DFT results

[In(NH₃)₂(OH)(H₂O)₃]2+ (solvent: water), distorted octahedral, S = 0 / B3LYP-D4/C-PCM with no outer waters / shortest bond length from In to ammonia 2.239 Å / longest bond length from In to ammonia 2.247 Å / bond length from In to hydroxide 2.069 Å / shortest bond length from In to water 2.295 Å / longest bond length from In to water 2.302 Å